DFT results

Formula; Space group; System; Method; Remark; Result
CoCu3; P-6m2; (11-20) surface, 5.0 Å film; PBEsol+DMFT; -; calculated band gap 0.00 eV
MgRh4NiIn2; P4/mmm, #123; neutral Rh vacancy, 32-atom simulation cell, with respect to the elemental phases; GGA-PBEsol; -; E_f 0.87 eV
Cs2Zn3S4; Ibam, #72; Al on the Zn site (site 2 of 2), 1-in-12 replacement; optPBE-vdW; doubtful: it includes the strain energy of another functional's geometry; substitution energy E_sub 0.96 eV
LiMoOsAl; F-43m, #216; (110) surface, 10.6 Å thick film; HSEsol; -; calculated band gap 0.00 eV
wolframite-type ScTaO4; P2/c; -; B3PW91; -; "calculated widest band gap in the vicinity of the Fermi level 6.041 eV; calculated electronic gap between occupied and empty levels 6.041 eV"
Ta8Ag; I4/mmm, #139; Li on the Ag site, 1-in-5 replacement; r²SCAN; -; "a-axis length 9.711 Å; c 3.415 Å; average distance from the impurity site to the 14 nearest atoms 3.031 Å; atomic volume change ΔΩ/Ω0 -0.319 %"
Ge2Si; C2221, #20; neutral antisite Ge on the Si sublattice, Ge-rich environment, 24 atoms per supercell; GGA-PBEsol; -; E_f 0.32 eV
CuCd2AlSe4; I-4, #82; -; TM; -; E_form -0.53 eV atom⁻¹
ordered GeS0.4Se0.4Te0.2; R3m, #160; (11-20) surface, 5.9 Å thick film; HSE12+SOC; -; calculated minimum direct band gap 1.517 eV
WAl5; C2/c, #15; -; HSE; -; density of states within about 0.4 eV of the Fermi energy 0.221 states/eV per atom
ThRuSi3; I4mm, #107; (100) surface, 6.3 Å thick film; r2SCAN+SOC; -; electron work function 4.02 eV
Ge2Bi2Te5; R3m, #160; -; r2SCAN+rVV10; -; "a-axis length 4.261 Å; c 54.35 Å"